According to PBEsol, Ag2Na (No. 227) ((001) in-plane biaxial strain of +0.5%) has a density of 6.521 g/cm3, an average nearest-neighbor distance ⟨dNN⟩ of 2.932 Å, a d_min(Na–first shell) of 3.244 Å, a distance from sodium to the furthest atom in its first coordination sphere of 3.405 Å and a perpendicular strain ε⊥ along the (001) normal of -0.513 %.
According to PBEsol, ordered AlSb0.5P0.5 (No. 166) has a density of 4.438 g/cm3, an average nearest-neighbor distance ⟨dNN⟩ of 2.613 Å, a cell length a of 3.673 Å, a lattice parameter c of 19.85 Å and a ⟨d⟩ from the Sb site to its 6 NNs of 2.871 Å.